Computed values

Task: estimate the DFT (PBEsol) result for Ru36W54N10 in the amorphous state (melt-quenched) (remark: a learned potential made the glass).
Answer: typical distance from N to the nearest N 3.06 Å, typical distance from N to the nearest Ru 2.10 Å, typical distance from N to the nearest W 2.03 Å, typical distance from Ru to the nearest Ru 2.61 Å, typical distance from Ru to the nearest W 2.55 Å and typical distance from W to the nearest W 2.67 Å

Task: estimate the DD-r2SCAN result for a complex of silicon-site titanium and the silicon vacancy in 4H-silicon carbide (on the hexagonal site of Si and the quasi-cubic site of Si, net spin 2 μB at charge -2 and 1 μB at charge -3) (remark: such values missed their lab check).
Answer: vertical emission energy if radiative (electron capture at charge -2) 0.30 eV, vertical photoionization energy (electron release from charge -3) 1.12 eV, vertical emission energy if radiative (hole capture at charge -3) 2.38 eV and vertical photoionization energy (hole release from charge -2) 3.20 eV

Task: estimate the ωB97M-V//ωB97X-D3(BJ) result for the gas-phase dissociative electron attachment e⁻ + CrCp(NH2) → Cr(NH2) + Cp⁻ (remark: not checked against measurements).
Answer: thermochemical threshold energy at 0 K 1.73 eV

Task: estimate the HSE06 on r2SCAN geometries result for a Ga atom (bonded to 5 O; 3.61 Å from the defect) at an O vacancy (charge 0; the missing O was bonded to 3 In; nearest metals In at 1.7 Å, In at 2.1 Å, In at 2.5 Å, In at 3.1 Å and In at 3.1 Å) in amorphous indium gallium zinc oxide with an atomic ratio of In:Ga:Zn = 4:1:1 (remark: such values missed their lab check; a learned potential made the glass; it may ionize in a larger cell).
Answer: quadrupole coupling C_Q of ⁷¹Ga -17.2 MHz